Computed values

Crystal, Symmetry, Case, expt., Functional, Computed band gap [eV]
Ni2B, #140, external pressure of 6 GPa, "Ni2B (I4/mcm) at ambient pressure: band gap 0 eV (metallic, no gap)", PBEsol, 0.0